The point defect V_Al in α-aluminum(III) oxide (R-3c, #167) (charge +1, spin 1, about C1 symmetry, nucleus: Al with 6 O at 1.81 to 2.00 Å, 1.93 Å from the atom with the most spin) was studied in HSE06 (remark: the state is in doubt; the isotropic part lacks core polarization), where its smallest-magnitude principal component of A(²⁷Al) equals -9.58 MHz, its principal ²⁷Al hyperfine coupling of second-largest magnitude equals -11.4 MHz and its aluminum-27 A-tensor principal value with the largest magnitude equals -11.4 MHz.